Computed values

- CH3O adsorbed on Mo(321) precovered with 1.2 C6H6 per nm², 1.67 nm² cell: r²SCAN+rVV10//rev-vdW-DF2 (remark: the same calculation in rev-vdW-DF2 missed its lab check on clean surfaces; the clean surface's cell may differ in width) change in adsorption energy from the clean surface (positive if weaker) 0.01 eV